DFT results

Task: estimate the PET-OMAD-S+D3(BJ) (machine-learned potential) result for SnCl3 [C2/m] (at 8 GPa) (remark: doubtful: the cells may differ in a second way, such as a distortion that only some of them made, so their differences needn't come from the stated change).
Answer: lowest optical phonon frequency at Γ (imaginary shown as negative) -26.31 cm⁻¹

Q: What does HSE06 give for LiScNiSi [F-43m, #216] (+1.2% biaxial strain parallel to (001))?
A: The lowest optical phonon frequency at Γ (imaginary shown as negative) is 204.0 cm⁻¹.

Task: estimate the HSE06 result for Pb2SeTe [P4/nmm, #129].
Answer: lowest optical phonon frequency at Γ (imaginary shown as negative) -42.71 cm⁻¹

Q: What does MACE-MPA-0 (machine-learned potential) give for Cd2P2O7 [C2/m, #12]?
A: The lowest optical phonon frequency at Γ (imaginary shown as negative) is 67.48 cm⁻¹.

Task: estimate the MACE-MPA-0 (machine-learned potential) result for TaNb2Co2Mo [Cmmm].
Answer: lowest optical phonon frequency at Γ (imaginary shown as negative) 58.32 cm⁻¹

Task: estimate the r²SCAN result for Pb5Se7 [C2/m] (on the lattice of Sn5Se7).
Answer: lowest optical phonon frequency at Γ (imaginary shown as negative) 22.73 cm⁻¹

Task: estimate the CHGNet 0.3.0 (machine-learned potential) result for NiPt [R-3m] (+2.25% biaxial strain in the (10-10) plane, other dimensions held).
Answer: lowest optical phonon frequency at Γ (imaginary shown as negative) 33.42 cm⁻¹

Task: estimate the r²SCAN result for Ge3Si3C2 [Cm, #8].
Answer: lowest optical phonon frequency at Γ (imaginary shown as negative) 88.31 cm⁻¹

Q: What does HISS give for HfTiSi [P4/nmm, #129]?
A: The lowest optical phonon frequency at Γ (imaginary shown as negative) is 111.6 cm⁻¹.

Task: estimate the MACE-MPA-0 (machine-learned potential) result for CaAu2AgZn2 [P-3m1, #164] (-3% biaxial strain parallel to (0001)).
Answer: lowest optical phonon frequency at Γ (imaginary shown as negative) 54.45 cm⁻¹

Task: estimate the PBEsol result for CuGa2AsS2 [I-4m2, #119] (uniaxial [100] strain of +1%).
Answer: lowest optical phonon frequency at Γ (imaginary shown as negative) 68.86 cm⁻¹

Task: estimate the PBEsol result for FeRh2In [P4/mmm, #123] (uniaxial [100] strain of -3%).
Answer: lowest optical phonon frequency at Γ (imaginary shown as negative) 133.9 cm⁻¹

Task: estimate the r²SCAN result for LuAgOS [Cmme, #67] (same cell size and shape as LuAuOS).
Answer: lowest optical phonon frequency at Γ (imaginary shown as negative) 15.51 cm⁻¹

Q: What does HSE06 give for monoclinic wolframite-type CuWO4 (+3% (010) biaxial strain, out-of-plane dimension fixed) (remark: not the ground state)?
A: The lowest optical phonon frequency at Γ (imaginary shown as negative) is 68.90 cm⁻¹.

Task: estimate the Tersoff (force field) result for Ge7Si [Cm, #8] (under +6.75% shear between [100] and [010]).
Answer: lowest optical phonon frequency at Γ (imaginary shown as negative) 105.8 cm⁻¹

Q: What does PET-OMAD-S (machine-learned potential) give for Ag3AsO4 [P-43n, #218] (+1% biaxial strain parallel to (001))?
A: The lowest optical phonon frequency at Γ (imaginary shown as negative) is -35.52 cm⁻¹.

Q: What does PBEsol give for Cd2GeO4 [C2/m, #12] (same cell size and shape as Cd2SnO4)?
A: The lowest optical phonon frequency at Γ (imaginary shown as negative) is -70.45 cm⁻¹.

Q: What does r²SCAN give for CaMn2P2 [P-3m1, #164]?
A: The lowest optical phonon frequency at Γ (imaginary shown as negative) is 133.8 cm⁻¹.

Task: estimate the PET-MAD-S 1.6 (machine-learned potential) result for PtCu2Zn3 [P4/mmm, #123].
Answer: lowest optical phonon frequency at Γ (imaginary shown as negative) 78.60 cm⁻¹

Q: What does HSE06 give for BaMnGa2Ge [P4/mmm, #123] (+1.2% biaxial strain parallel to (100))?
A: The lowest optical phonon frequency at Γ (imaginary shown as negative) is 104.8 cm⁻¹.

Q: What does PET-OMat-S (machine-learned potential) give for Sc2Zr2FeRuCo2 [I4mm, #107]?
A: The lowest optical phonon frequency at Γ (imaginary shown as negative) is 116.7 cm⁻¹.

Task: estimate the PET-OMAD-S (machine-learned potential) result for Sr3Ag2Mg2P4 [P-3m1, #164] (+1% biaxial strain parallel to (10-10)).
Answer: lowest optical phonon frequency at Γ (imaginary shown as negative) 54.11 cm⁻¹

Task: estimate the PET-OMat-S (machine-learned potential) result for ZnTaN2 [P4/mmm, #123].
Answer: lowest optical phonon frequency at Γ (imaginary shown as negative) 99.18 cm⁻¹

Q: What does PET-OMat-S (machine-learned potential) give for Ba3Ti2S7 [I4/mmm, #139]?
A: The lowest optical phonon frequency at Γ (imaginary shown as negative) is -114.3 cm⁻¹.